* MoSi (P213): r2SCAN mean atomic volume 14.4 Å³ per atom
* CsI<sub>5</sub>NiRb (#44): PBEsol largest atomic spin magnetic moment 0.580 Bohr magnetons
* Te<sub>2</sub>Ti (#186): RPA@r²SCAN formation enthalpy -0.77 eV per atom [experimental value: Te2Ti (P-3m1): formation enthalpy -50.9 kcal/mol, or -0.736 eV/atom]
* AsIn<sub>4</sub>P<sub>3</sub>Sr<sub>4</sub> (#6): PET-OMAD-S (machine-learned potential) shear modulus (VRH average) 26.12 GPa, VRH-averaged elastic modulus E 65.44 GPa, Voigt-Reuss-Hill Poisson ratio ν<sub>VRH</sub> 0.253, isotropic aggregate V<sub>P</sub> 3.988 km s⁻¹, polycrystalline transverse sound velocity 2.295 km s⁻¹, Debye temperature from elastic constants 252.1 K
* C<sub>2</sub>GaNb<sub>3</sub> (#194): r2SCAN lattice parameter along the a axis 3.122 Å, cell length c 18.96 Å, density ρ 7.725 g/cm3, mean nearest-neighbour distance 2.302 Å
* Ba<sub>2</sub>NiPdSb<sub>2</sub> (#187): PBEsol mean atomic volume 28.1 Å³ per atom
* O<sub>6</sub>Sc<sub>2</sub>SnZn (#146), keeping the ZnIn<sub>2</sub>SnO<sub>6</sub> lattice: PBEsol direction-averaged hole mass m<sub>h</sub> (harmonic mean) 1.840 mₑ, median optical excitation energy 7.279 eV
* Br<sub>2</sub>Cd, two-dimensional (2D) nanosheet: GLLB-SC effective mass of electrons 0.44 mₑ